Computed values

With r2SCAN meta-GGA, we obtain for a Zn_Pd center (site 2 of 2) in VPd3Au12 (P4/mmm, No. 123) (1 out of 6) an electronic density of states near the Fermi level (within about 0.4 eV) of 0.439 states/eV per atom, a spin polarization near EF of 24.02 %, a total magnetic moment per cell of 6.253 μB and a maximum spin magnetic moment on a single atom of 2.657 μB. With SOGGA, we obtain for a neutral Ti-on-Hg antisite in TiHg2Cd (P4/mmm) (32-atom cell) an electronic density of states near the Fermi level (within about 0.4 eV) of 0.860 states/eV per atom, a spin polarization near EF of -1.28 %, a total magnetic moment per cell of 6.277 μB and a maximum spin magnetic moment on a single atom of 0.826 μB. Calculations on Ta2W3Si10 (C2/m, No. 12) with r2SCAN meta-GGA yield an electronic density of states near the Fermi level (within about 0.4 eV) of 0.218 states/eV per atom. With HSE12s, we obtain for A15 Ti3Ir an electronic density of states near the Fermi level (within about 0.4 eV) of 0.941 states/eV per atom. Calculations on a F_O center in cubic spinel CuRh2O4 (1 out of 16) with r2SCAN meta-GGA (remark: doubtful: the cells may differ in a second way, such as a distortion that only some of them made, so their differences needn't come from the stated change) yield an electronic density of states near the Fermi level (within about 0.4 eV) of 0.490 states/eV per atom and a spin polarization near EF of -39.91 %. Calculations on a La_Sc center in ScNbC2 (P6_3/mmc, No. 194) (1 out of 8) with HSE06 hybrid DFT yield an electronic density of states near the Fermi level (within about 0.4 eV) of 0.221 states/eV per atom. Calculations on a neutral Zr vacancy (site 3 of 3) in HfZr3Sb2As2 (P3m1) (32-atom cell) with r2SCAN+SOC yield an electronic density of states near the Fermi level (within about 0.4 eV) of 0.417 states/eV per atom. With DFT (PBEsol), we obtain for a Ti_Hf center in Hf2Pt9Zn (P4/mmm, No. 123) (1 out of 8) an electronic density of states near the Fermi level (within about 0.4 eV) of 0.503 states/eV per atom.